crystal & system & functional & largest harmonic vibrational wave number ν̃ [cm-1] \\
\hline
[Ni(OH)$_{2}$(H$_{2}$O)$_{4}$]⁺ in aqueous solution & oct., spin mult. 2 & B3LYP-D4/C-PCM with no outer waters & 3821 \\